tungsten telluride (WTe2) (#160), (0001) biaxial strain, ε = +3% / TASK / calculated band gap 0.62 eV [observed: WTe2 (1T', 6-layer polytype): band gap = 0.06 eV (quantum spin Hall monolayer on bilayer graphene/6H-SiC, ARPES)]